First-principles data

Within DFT (r2SCAN), N at the Σ3 (110) twist grain boundary in bcc W (interstitial, 4.69 solute atoms per nm²) is found to have a nearest-neighbour N–W spacing (minimum) of 2.05 angstrom, a Bader partial charge on the N solute of -1.63 e and a Δδ$_{n}$ (normal expansion, relative to clean GB) of 0.19 angstrom.